First-principles data

Calculations on a Ba2ZrS4(001)/SrZrN2(10-14) junction with r2SCAN+rVV10 yield a work of separation of 0.61 J m⁻², a shortest interatomic distance across the interface of 2.91 Å and an interface dipole of 0.30 eV.